{"compound": "substitutional F at the O site in low-density amorphous InGaZnO4 (ρ = 4.75 g/cm³)", "system": "mean over sites", "method": "DD-PBE0 + transition-state theory with r2SCAN prefactors", "remark": "a learned potential made the glass; not checked against measurements; a lower hop is often missed; one hop doesn't show how mobile it is", "log10 of the lowest-barrier hop's rate per second (charge +1, F moves to another place, at 100 °C)": -9.3, "log10 of the lowest-barrier hop's rate per second (charge +1, F moves to another place, at 250 °C)": -2.8, "log10 of the lowest-barrier hop's rate per second (charge +1, F moves to another place, at 400 °C)": 0.8}